Calculated properties

When Ni3Ti-type HfPd₃ (structure optimized with r2SCAN) is calculated with LAK + Boltzmann transport with a constant mean free path (remark: the same calculation in r2SCAN missed its lab check; a component's sign depends on the scattering that is assumed), the weak-field ordinary Hall coefficient at 295 K with the magnetic field along the a axis is -2.09 ×10⁻¹⁰ m³/C, the normal Hall coefficient at 295 K in a weak magnetic field parallel to c (negative for n-type conduction) is 15.6 ×10⁻¹⁰ m³/C and the directional mean of the ordinary Hall coefficient for ωcτ ≪ 1 at 295 K (RH < 0 for electrons) is 3.80 ×10⁻¹⁰ m³/C. We ran r²SCAN-D4//ωB97X-D3(BJ) on the reactant complex of the gas-phase reaction MoCl5 + SiH(OSiH3)3 → Mo(Si(OSiH3)3)Cl4 + HCl (doublet; second reactant: a molecular model of a hydride; surface modeled: silica) (remark: not checked against measurements) and found that its enthalpy change from the free reactants at 298 K is -36.2 kJ/mol.